{"formula": "VPd2 intermetallic", "sg": "Immm, no. 71", "case": "(013) slab", "xc": "r²SCAN", "work function Φ [eV]": 4.6}
{"formula": "Zr(0001)/WS2 monolayer", "xc": "r2SCAN+rVV10 with HSE06 band edges", "remark": "the sheet didn't stay whole; this method failed a lab check: a barrier's change between two contacts, against spectra", "n-type barrier height [eV]": 0.772, "p-type barrier height [eV]": 1.29}
{"formula": "Na(110) on top of SrPd5(10-10)", "xc": "r2SCAN+rVV10", "work of separation per unit area [J m-2]": 2.22, "closest atomic contact across the interface [Å]": 2.77, "contact potential [eV]": -2.40}
{"formula": "Ir(001)/MgF2(110) stack", "xc": "r2SCAN+rVV10 with HSE06 band edges", "n-type barrier height [eV]": 3.56}
{"formula": "I4/mmm Tb2O2Te(101) on Fd-3m Si(111)", "xc": "r2SCAN+rVV10", "closest atomic contact across the interface [Å]": 1.72}
{"formula": "Mo2C(101) on top of CaAgAs(0001)", "xc": "r2SCAN+rVV10", "remark": "this method failed a lab check: work of separation", "work of separation per unit area [J m-2]": 2.74}
{"formula": "GaSb(110) on top of PbSe(110)", "xc": "r2SCAN+rVV10 with HSE06 band edges", "hole barrier from GaSb into PbSe [eV]": 0.634, "electron barrier from PbSe into GaSb [eV]": 0.938}
{"formula": "CdCl2 on WSe2", "xc": "HSE06 with r2SCAN's spin-orbit shift", "calculated Eg(WSe2) [eV]": 1.72, "calculated Eg(CdCl2) [eV]": 5.39}